[B3LYP-D4/C-PCM with 12 explicit outer waters] aqueous [ZrF(OH)2(H2O)4]⁺, pentagonal bipyramidal, singlet: mean bond length from Zr to F = 1.997 Å, mean bond length from Zr to hydroxide = 2.049 Å, mean bond length from Zr to water = 2.324 Å, number of hydrogen bonds donated to the outer waters = 10, number of hydrogen bonds accepted from the outer waters = 4